Calculated properties

Calculations on the neutral point defect Va(Sn) in SnTiO4 (space group P-42_1m, tetragonal) with r²SCAN yield a change of the net moment by a vacancy of 0.00 μB. With r²SCAN, we obtain for PtNiLa3 (space group P2_1/m, monoclinic) a density of 8.25 g/cm³, an energy above competing phases of 35 meV/atom, a cohesive energy of 5.04 eV/atom and a states at Fermi level of 0.73 per eV per atom. Calculations on interstitial Ne in Ir3Si5 (space group P21/c) with the study of a defect (r²SCAN, against HSE06's band edges) yield a defect's formation energy in mid-gap, under the growth that favours it of 4.41 eV and an interstitial's formation energy in mid-gap, from its element of 4.41 eV. Calculations on GaMg16Ra2 (space group R3m, rhombohedral) (compare: mixture) with LDA against the same mixture yield an energy in LDA above the mixture of its competing phases of 12 meV per atom. Experiment gives LiZnSb (P63mc) a density of 5.222 g/cm³ (GaGeLi type). With HSE06, we obtain for hexagonal LiZnSb (space group P63mc) a calculated least direct gap of 0.94 eV, a density of 5.26 g/cm³ and an energy above competing phases of -47 meV/atom. Calculations on BeZnSi2N4 (space group I-4, tetragonal) with optB86b-vdW yield a net moment of 0.00 μB per atom. With r²SCAN, we obtain for ZrNi3P2 (space group C2/m) a net moment of 0.00 μB per atom. Calculations on Zr8V15O56As (space group R3, rhombohedral) with r²SCAN yield a net moment of 0.00 μB per atom.